Q: What does HSE06 give for magnesium silver tin sulfide (MgAg$_{2}$SnS$_{4}$) (I222)?
A: The volume is 24.3 Å³ per atom.

Q: What does PBEsol give for intermetallic Co$_{2}$InAg$_{3}$Au$_{4}$ (Amm2) (remark: not the ground state)?
A: The density of states within about 0.2 eV of the Fermi level is 0.879 states/eV per atom, the spin polarisation near the Fermi level is -63.33 % and the largest spin moment on one atom is 1.788 μB.